First-principles data

Q: What does N12-SX give for an InCuS2(11-20) slab (space group No. 160) (film thickness 5.8 Å)?
A: The theoretical Eg (direct) is 1.136 eV.
As measured, bulk InCuS2 (chalcopyrite, I-42d) has a band gap of 1.5 eV (298 K).

Task: estimate the LDA result for a two-dimensional crystal of Sn3O4 (space group No. 14) (layer count 1).
Answer: theoretical Eg (direct) 2.863 eV

Task: estimate the HISS result for a BiKTe2(10-10) slab (space group No. 166) (film thickness 7.8 Å).
Answer: theoretical Eg (direct) 0.208 eV

Q: What does HSEsol give for a CaBaO2(010) slab (space group No. 62) (film thickness 9.2 Å)?
A: The theoretical Eg (direct) is 2.092 eV.

Q: What does HISS give for a sheet of Zr2Sn3S5Se5 (space group Cm) (1 layer)?
A: The theoretical Eg (direct) is 1.805 eV.

Task: estimate the HSE06 result for a ZnRu2O6(101) slab (space group No. 136) (film thickness 8.1 Å) (remark: doubtful).
Answer: theoretical Eg (direct) 0.521 eV

Task: estimate the HSE06 result for a Sr2ZnNBi(010) slab (space group No. 11) (film thickness 4.2 Å).
Answer: theoretical Eg (direct) 0.855 eV

Q: What does HSE06 give for a ZnBe2Te3(010) slab (space group No. 9) (film thickness 18.3 Å)?
A: The theoretical Eg (direct) is 2.864 eV.

Q: What does HSE06 give for a NaKGe2As2(11-20) slab (space group No. 156) (film thickness 7.6 Å)?
A: The theoretical Eg (direct) is 1.194 eV.

Q: What does rVV10 give for a SrLiP(11-20) slab (space group No. 194) (film thickness 4.3 Å)?
A: The theoretical Eg (direct) is 0.389 eV.

Q: What does TASK give for a (010)-cut slab of TlLi2Cl3 (about 8 Å thick, orientation given in the ordered crystal's axes, with cesium in place of the outermost thallium) (remark: doubtful)?
A: The theoretical Eg (direct) is 6.203 eV.

Task: estimate the r2SCAN result for Tl2HgSiSe4 (space group I-42m).
Answer: theoretical Eg (direct) 1.229 eV

Task: estimate the HSE06 result for a ZrHg3Se2Br6(001) slab (space group No. 14) (film thickness 6.8 Å).
Answer: theoretical Eg (direct) 2.548 eV

Q: What does HSE06 give for the (100) surface of Al2BP3 (space group Imm2) (7.2 Å film)?
A: The theoretical Eg (direct) is 1.587 eV.

Q: What does r²SCAN+D3(BJ)-ATM give for Ra2TeF2 (space group No. 139)?
A: The theoretical Eg (direct) is 2.936 eV.

Q: What does HISS give for an AlSr2GeAs(010) slab (space group No. 11) (film thickness 12.8 Å)?
A: The theoretical Eg (direct) is 0.804 eV.